DFT results

| Crystal | Symmetry | Case | Functional | Result |
|---|---|---|---|---|
| F2OPt | Pca21, No. 29 | (010)-oriented surface, F-terminated, with F and Pt beneath | r2SCAN+rVV10 | cleavage energy 21.5 meV/Å^2; tensile surface stress τ averaged over in-plane directions 0.1 N/m |
| CLaSc | Pmmn, No. 59 | (001)-oriented surface, La-terminated, with C beneath | r2SCAN+rVV10 | cleavage energy 70.7 meV/Å^2; tensile surface stress τ averaged over in-plane directions 0.9 N/m |
| α-germanium monoselenide | Pnma, No. 62 | (100)-oriented surface, Ge-terminated, with Se beneath | r2SCAN+rVV10 | cleavage energy 31.2 meV/Å^2; tensile surface stress τ averaged over in-plane directions 0.0 N/m |
| ThNI | P4/nmm | (001) surface, ending in I over Th | r2SCAN+rVV10 | cleavage energy 18.2 meV/Å^2; tensile surface stress τ averaged over in-plane directions 0.1 N/m |
| BiSb2Te3 | P-3m1 | (0001) surface, ending in Te over Bi | r2SCAN+rVV10 | cleavage energy 19.8 meV/Å^2; tensile surface stress τ averaged over in-plane directions 0.2 N/m |
| MoS4W | Cmm2, No. 35 | (010)-oriented surface, terminated by 2 S, with WMo beneath | r2SCAN+rVV10 | cleavage energy 22.4 meV/Å^2; tensile surface stress τ averaged over in-plane directions 0.0 N/m |
| tantalum nickel selenide | Cmcm, No. 63 | (010)-oriented surface, terminated by 2 Se, with 2 Se and Se beneath | r2SCAN+rVV10 | cleavage energy 21.4 meV/Å^2; tensile surface stress τ averaged over in-plane directions 0.1 N/m |
| SbTe | P-3m1, No. 164 | (0001)-oriented surface, Te-terminated, with Sb, Te, Sb, Te and Sb beneath | r2SCAN+rVV10 | cleavage energy 20.5 meV/Å^2; tensile surface stress τ averaged over in-plane directions 0.2 N/m |
| Pd(NO3)2 | P21/c | (100) surface, ending in half a plane of O over O | r2SCAN+rVV10 | cleavage energy 24.9 meV/Å^2; tensile surface stress τ averaged over in-plane directions 0.3 N/m |
| Nb8PtS20 | C2/m, No. 12 | (201)-oriented surface, terminated by a half-occupied layer of S, with 2 S and S beneath | r2SCAN+rVV10 | cleavage energy 23.2 meV/Å^2; tensile surface stress τ averaged over in-plane directions 0.0 N/m |
| carbon | R-3m, No. 166 | (0001)-oriented surface, C-terminated, with C beneath | r2SCAN+rVV10 | cleavage energy 21.4 meV/Å^2; tensile surface stress τ averaged over in-plane directions 0.0 N/m |
| LiBa2N | P42/nmc | (001) surface, ending in Li over Ba | r2SCAN+rVV10 | cleavage energy 52.1 meV/Å^2; tensile surface stress τ averaged over in-plane directions -0.1 N/m |
| titanium(III) chloride | C2/c, No. 15 | (001)-oriented surface, terminated by 3 Cl, with 2 Ti, pattern: 2 of 2 that end so beneath | r2SCAN+U+rVV10 | cleavage energy 12.8 meV/Å^2; tensile surface stress τ averaged over in-plane directions 0.0 N/m |
| Ta2Te3 | C2/m, No. 12 | (20-1)-oriented surface, Te-terminated, with Te and Te beneath | r2SCAN+rVV10 | cleavage energy 22.8 meV/Å^2; tensile surface stress τ averaged over in-plane directions 0.2 N/m |
| PtSe7Ta2 | C2/m, No. 12 | (100)-oriented surface, Se-terminated, with Se and Se beneath | r2SCAN+rVV10 | cleavage energy 23.7 meV/Å^2; tensile surface stress τ averaged over in-plane directions 0.0 N/m |
| Bi2O4Sr | C2/m, No. 12 | (100)-oriented surface, Bi-terminated, with 2 O beneath | r2SCAN+rVV10 | cleavage energy 22.7 meV/Å^2; tensile surface stress τ averaged over in-plane directions 0.1 N/m |
| Bi2SbTe3 | P-3m1, No. 164 | (0001)-oriented surface, Te-terminated, with Bi, Te, Bi, Te and Sb beneath | r2SCAN+rVV10 | cleavage energy 19.4 meV/Å^2; tensile surface stress τ averaged over in-plane directions 0.2 N/m |
| Ca(H2PO4)2·H2O | P-1, No. 2 | (001)-oriented surface, H-terminated, with H and O beneath | r2SCAN+rVV10 | cleavage energy 51.2 meV/Å^2; tensile surface stress τ averaged over in-plane directions 0.2 N/m |
| BaFSbSe2 | P-1, No. 2 | (001)-oriented surface, Se-terminated, with Sb2Se beneath | r2SCAN+rVV10 | cleavage energy 21.2 meV/Å^2; tensile surface stress τ averaged over in-plane directions 0.2 N/m |
| CrSe4Te | P2/m, No. 10 | (100)-oriented surface, Se-terminated, with Se and CrTe beneath | r2SCAN+rVV10 | cleavage energy 21.5 meV/Å^2; tensile surface stress τ averaged over in-plane directions 0.4 N/m |
| AgOTf | R-3, No. 148 | (0001)-oriented surface, terminated by 3 F, with C beneath | r2SCAN+rVV10 | cleavage energy 9.5 meV/Å^2; tensile surface stress τ averaged over in-plane directions 0.0 N/m |
| Ag2P2S11Ti2 | Pnma, No. 62 | (001)-oriented surface, terminated by 3 S, with 2 Ti beneath | r2SCAN+rVV10 | cleavage energy 24.0 meV/Å^2; tensile surface stress τ averaged over in-plane directions 0.1 N/m |
| V2Te2O7F2 | P-1 | (010) surface, ending in O over F | r2SCAN+U+rVV10 | cleavage energy 41.6 meV/Å^2; filled surface-state level above E_v 0.24 eV; tensile surface stress τ averaged over in-plane directions -0.1 N/m |
| Bi2GeTe4 | R-3m, No. 166 | (0001)-oriented surface, Te-terminated, with Bi beneath | r2SCAN+rVV10 | cleavage energy 19.0 meV/Å^2; tensile surface stress τ averaged over in-plane directions 0.2 N/m |